Simulation summary

According to DD-PBE0 on HSE06 geometries, Ag on Ga's site in InGaZnO4 (P2/m) (Ga and Zn ordered in rows, charge -1, spin 1/2, about Cs symmetry, nucleus: Ag with 5 O at 2.09 to 2.23 Å, part of the defect and with the most spin) (remark: transition-metal guests' couplings missed their lab check; the orbital term is left out, and may be large) has an isotropic hyperfine coupling constant of ¹⁰⁷Ag of 88.4 MHz and a silver-107 anisotropic hyperfine interaction parameter b (with A∥ = a + 2b) of -36.3 MHz.
At the DD-PBE0 on HSE06 geometries level, a substitutional Ag impurity at the Si site in low quartz (O₂Si) (charge -2, spin 1/2, about C2 symmetry, nucleus: Ag with 4 O at 1.98 to 2.19 Å, part of the defect and with the most spin) (remark: transition-metal guests' couplings missed their lab check; the orbital term is left out, and may be large) shows an isotropic hyperfine coupling constant of ¹⁰⁷Ag of -9.82 MHz and a silver-107 anisotropic hyperfine interaction parameter b (with A∥ = a + 2b) of -43.9 MHz.